Computed values

crystal, symmetry, system, method, remark, E_f [eV atom⁻¹]
SrCo2Ga, "Pmmn, orthorhombic", -, DFT (PBEsol), -, -0.10
AlGaTe2, "P4/mmm, tetragonal", "(1,1) superlattice", r2SCAN meta-GGA, -, -0.23
Ru2BC, "P-6m2, hexagonal", "(2,2) superlattice", MS-PBEl, -, 0.14
AgScS2, I-42d, -, HSE06 hybrid DFT, -, -1.28
LuKF4, P4/mmm, -, r2SCAN meta-GGA, -, -3.95
Be4CoAl, "F-43m, cubic", -, r2SCAN meta-GGA, -, -0.34
Nb5V5Pd2, "Pmmm, orthorhombic", "(1,1) superlattice", OFR2, -, -0.01
W2BC2, "Imm2, orthorhombic", -, r2SCAN+rVV10, doubtful: it includes the strain energy of another functional's geometry, 0.48
YCu3AsP, "P-3m1, trigonal", "(2,2) superlattice", r2SCAN meta-GGA, -, -0.61
NaPoSeS, "P2/c, monoclinic", "(2,2) superlattice", PET-MAD-S 1.6 (machine-learned potential), -, -0.62
HfVSe2S2, "P3m1, trigonal", "(4,4) superlattice", DFT-LDA, doubtful: it includes the strain energy of another functional's geometry, -1.07
Ta2Co, I4/mcm, -, optPBE-vdW, doubtful: it includes the strain energy of another functional's geometry, -0.25
HfZrNi2Cu2Al2, "P3m1, trigonal", "(1,1) superlattice", PET-OMat-S (machine-learned potential), -, -0.50
aluminium monotelluride, "P63/mmc, hexagonal", -, r2SCAN+D3(BJ)-ATM, -, -0.21
MoWO6, "P3, trigonal", "(1,1) superlattice", HSE06 hybrid DFT, -, -1.93
Hf2Zr2CN2, "P2, monoclinic", "(2,2) superlattice", LAK, doubtful: it includes the strain energy of another functional's geometry, -1.34
Fe4Ti2SiGe, "P4/mmm, tetragonal", "(1,1) superlattice", DFT (PBEsol), -, -0.69
ruthenium monoboride, "P-6m2, hexagonal", -, DFT (PBEsol), -, -0.36
Zr2TeSe, Pmc21, 1 + 1 superlattice, r2SCAN meta-GGA, -, -1.20
TaNbS4, "P-3m1, trigonal", "(2,2) superlattice", DFT-LDA, doubtful: it includes the strain energy of another functional's geometry, -1.20
NaCuMnSe2, P3m1, -, DFT-LDA, doubtful: it includes the strain energy of another functional's geometry, -0.35
magnesium metastannate, "Cmcm, orthorhombic", -, DFT-LDA, -, -2.31
Ti4CrWAl2Ga2, "Pm, monoclinic", "(4,4) superlattice", PET-OMat-S (machine-learned potential), -, -0.21
TiRhNi4, "F-43m, cubic", -, r2SCAN+rVV10, -, -0.27
BaLa2Fe, R3m, -, r2SCAN+rVV10, -, 0.37
MgTaPtAu, "P4mm, tetragonal", "(1,1) superlattice", DFT (PBEsol), -, -0.51
CaNi2GeSi, P4/nmm, -, optB86b-vdW, doubtful: it includes the strain energy of another functional's geometry, -0.60
LaYAs2Te2, "Pmc21, orthorhombic", "(1,1) superlattice", r2SCAN+rVV10, doubtful: it includes the strain energy of another functional's geometry, -1.41
RhAl4, "I4/m, tetragonal", -, BEEF-vdW, -, -0.41
LaFeGe3, "I4mm, tetragonal", -, HSE06 hybrid DFT, doubtful: it includes the strain energy of another functional's geometry, -0.27
LaFeC2, Cc, -, HSE06 hybrid DFT, doubtful: it includes the strain energy of another functional's geometry, -0.07
VAg2, C2/m, -, DFT (PBEsol), -, 0.32